Simulation summary

Q: What does PBEsol+DMFT give for orthorhombic PdRu$_{5}$Ge$_{3}$ in Amm2, no. 38?
A: The largest lasting moment of a d shell in the paramagnet is 0.205 μB, the largest instantaneous moment of a d shell is 1.550 μB and the mass enhancement of the quasiparticles is 1.252.